Computed values

- zinc-blende SiGe (F-43m): HSE03 calculated Eg 1.0 eV [observed: Si0.5Ge0.5 (alloy, amorphous): optical gap = 1.45 eV (film, hydrogenated a-Si,Ge:H, about 50 at.% Ge, glow discharge, Tauc plot)]
- B3 beryllium telluride, selenium atom occupying a tellurium lattice site, 1 out of 16: DFT (r2SCAN) substitution energy E_sub -0.7 eV
- tetragonal Ir₂Pd (I4/mmm), indium atom occupying an iridium lattice site, (001)-oriented, in-plane biaxial strain of -0.8%, 1 of 18 sites doped: DFT (PBEsol) substitution energy E_sub -0.1 eV
- monoclinic arsenic triselenide, two-dimensional crystal, 1-layer-thick film: r2SCAN+D3(BJ) mean nearest-neighbour distance 2.397 Å, out-of-plane distance between the outermost atoms 2.832 Å, lattice parameter along the a axis 4.492 Å, b 11.92 Å